DFT results

formula & space group & theory & effective mass of electrons [m_0] \\
\hline
CaB$_2$C$_6$ & Amm2, orthorhombic & r²SCAN, without spin-orbit coupling, over all directions & 0.23 \\
Bi2Zr4O11 & C2/c & r²SCAN, without spin-orbit coupling, over all directions & 0.83 \\
Zn$_5$SeS$_4$ & I-4, tetragonal & DFT-r2SCAN & 0.19 \\
GeSeS & P2$_1$/c, monoclinic & r²SCAN+rVV10, without spin-orbit coupling, over all directions & 0.78 \\
AlZnAsS & Pmn2$_1$, orthorhombic & r²SCAN+rVV10, without spin-orbit coupling, over all directions & 0.35 \\
Ba$_6$Al$_2$O$_{10}$ & I4/m, tetragonal & HSE06 with spin-orbit coupling where it matters, over all directions & 1.21 \\
orthorhombic calcium bismuth tantalate & - & r²SCAN+rVV10 & 0.87 \\
ZnMg$_2$O$_3$ & P-3m1, trigonal & r²SCAN+rVV10 & 0.35 \\